Computed values

1. 2H-SiC (space group No. 186), initialized in the wurtzite phase: DFT-r2SCAN total energy with respect to the R3m structure 4.06 meV atom⁻¹
2. Cd2SeTe (space group No. 115): DFT-PBEsol total energy with respect to the R3m structure -3.81 meV atom⁻¹
3. 2H-ZnS, initialized in the wurtzite phase: LAK (remark: doubtful: it includes the strain energy of another functional's geometry) total energy with respect to the R3m structure 3.70 meV atom⁻¹
4. TiPbO3 (space group No. 38): PET-OMAD-S (machine-learned potential) total energy with respect to the R3m structure -0.52 meV atom⁻¹
5. α-GeSe (space group Pnma): DFT (LDA) total energy with respect to the R3m structure 28.81 meV atom⁻¹
6. 4H-CdI2: r2SCAN+D4 (remark: doubtful: it includes the strain energy of another functional's geometry) total energy with respect to the R3m structure -0.95 meV atom⁻¹